| Crystal | Space group | System | Method | Result |
|---|---|---|---|---|
| ordered ZnS0.5Se0.5 | R3m | under uniaxial strain of +2.25% in the [1-100] direction, other dimensions fixed | PBE | ⟨d_NN⟩ 2.400 Å; minimum distance from Zn to its nearest neighbors 2.364 Å; longest Zn–neighbour distance in the first coordination sphere 2.490 Å |
| Y4Sb2O | I4/mmm | cell parameters taken from Lu4Sb2O | PBE | ⟨d_NN⟩ 2.684 Å; mean radius of the first coordination shell around the yttrium site 2.896 Å |
| ScTaO4 (scandium tantalate) | P-4m2 | cell parameters taken from YTaO4 | PBE | ⟨d_NN⟩ 2.039 Å; average distance from the Sc site to its 4 nearest neighbors 2.084 Å |
| GdYBi2 | R-3m | cell parameters taken from GdYSb2 | PBE | ⟨d_NN⟩ 3.114 Å; average distance from the Bi site to its 6 nearest neighbors 3.119 Å |
| ordered Sn0.5Ge0.5O2 | Pmn21 | -3% (010) biaxial strain, out-of-plane dimension fixed | PBE | ⟨d_NN⟩ 1.931 Å; minimum distance from O to its nearest neighbors 1.882 Å; longest O–neighbour distance in the first coordination sphere 2.064 Å |
| Cu6Ir3Pt | P-6m2 | +2.4% biaxial strain in the (0001) plane, other dimensions held | PBEsol | ⟨d_NN⟩ 2.594 Å; minimum distance from Cu to its nearest neighbors 2.547 Å; longest Cu–neighbour distance in the first coordination sphere 2.711 Å |
| Mg2ZnO3 | P-3m1 | under uniaxial strain of +3% in the [0001] direction, other dimensions fixed | PBE | ⟨d_NN⟩ 2.149 Å; minimum distance from Mg to its nearest neighbors 2.137 Å; longest Mg–neighbour distance in the first coordination sphere 2.154 Å |
| TaWS4 | - | sheet, on the lattice of TaWSe4 | PBE | ⟨d_NN⟩ 2.464 Å; geometric thickness (center to center of the outermost atoms) 3.056 Å; average distance from the S site to its 3 nearest neighbors 2.481 Å |